Computed values

According to r2SCAN+rVV10, InNb2CS2 (P-3m1, no. 164) has a computed E_g of 0.00 eV.